Simulation summary

* BaRuGa₃(110) [Pm3̄m]: DFT (PBEsol) surface energy σ 1.2 J/m²
* Pd₄InSb(210) [Pnma]: r2SCAN meta-GGA surface energy σ 1.0 J/m²
* TaMoB(111) [Cmcm]: r2SCAN meta-GGA surface energy σ 3.1 J/m²
* GdNiGa3Ge [I4/mmm], (116) surface: r2SCAN meta-GGA surface energy σ 0.9 J/m²
* AgPN₂(213) [I4̄2d]: r2SCAN meta-GGA (remark: may be polar) surface energy σ 1.6 J/m²
* CdIn₂SeS₃(103) [Imm2]: r2SCAN meta-GGA surface energy σ 0.5 J/m²
* Sr8Pd23HfO32 [I-4m2], (001) surface: r2SCAN meta-GGA surface energy σ 1.8 J/m²
* MnCo₅Al₆(110) [Cmmm]: r2SCAN meta-GGA surface energy σ 2.3 J/m²
* FeVTe₂(101̄1) [P3̄m1]: r2SCAN meta-GGA (remark: perhaps lowered by a distortion) surface energy σ 0.4 J/m²
* MnZrI₆(112̄0) [P3̄1c]: r2SCAN+rVV10 surface energy σ 0.2 J/m²
* YBi₃Ta₁₂O₃₆(010) [Cm]: r2SCAN meta-GGA (remark: may be polar) surface energy σ 1.5 J/m²
* HfNi₃(011̄2) [R3̄m], ISPIN = 1: r2SCAN+rVV10 surface energy σ 2.8 J/m²